Computed values

O4 Sn1 Ti1 (100) [#31], d_slab = 6.2 Å by DFT-PBEsol => electron affinity (EA) 5.1 eV
wurtzite MgTe (101̄0), d_slab = 12.0 Å by DFT-PBE => electron affinity (EA) 3.4 eV